Computed values

compound & symmetry & system & theory & surface energy σ [J/m2] \\
\hline
TiPtIn & F-43m & (331) surface & r2SCAN+rVV10 & 1.45 \\
(11-21) IrB surface & P-6m2 & - & r2SCAN+rVV10 & 2.31 \\
Hf2HgC & P63/mmc & (0001) surface & r2SCAN+rVV10 & 1.98 \\
(110) NbZr surface & Pm-3m & - & r²SCAN & 1.72 \\